DFT results

At the r²SCAN+rVV10 level, a •Si≡C_3 centre near the polar-face 4H-SiC/SiO₂ interface (0.8 Å into the 4H-SiC from interface 1, the Si face, (0001), of 4H-SiC against SiO2, total charge 0, reaction: Si-Cl + H2O → Si-OH + HCl) (remark: one path at one site in one model; an end point may not be fully relaxed; not checked against measurements) shows an energy of the initial state relative to the neutral passivated site alone and H2O in the gas of -0.27 eV and an energy of the transition state relative to the neutral passivated site alone and H2O in the gas of 1.23 eV. According to HISS, a Si dangling bond (backed by two Si and one Ge, a centre of the Pb family) near the interface of SiO₂ on biaxially strained Si₀.₇₅Ge₀.₂₅(001) (in-plane lattice constant of Si) (0.9 Å into the Si0.75Ge0.25 from interface 1, total charge 0, reaction: Si-H + H2O → Si-OH + H2) (remark: one path at one site in one model; an end point may not be fully relaxed; the reactants have a lower arrangement; not checked against measurements) has an energy of the initial state relative to the neutral passivated site alone and H2O in the gas of 0.17 eV.